Calculated properties

## α-cristobalite SiO2(101) with 4.9 Cl per nm², reaction Cl* + BuSH → SBu* + HCl (BuSH = butanethiol), 1.63 nm² cell, gas at 10 Pa
transition-state theory on r²SCAN+rVV10 results
remark: this method missed its lab check on sticking probabilities
log10 of the net rate per site in s⁻¹ at 150 °C, ignoring competing reactions: -14.1
log10 of the net rate per site in s⁻¹ at 250 °C, ignoring competing reactions: -11.6
log10 of the net rate per site in s⁻¹ at 350 °C, ignoring competing reactions: -9.9
log10 of the net rate per site in s⁻¹ at 450 °C, ignoring competing reactions: -8.7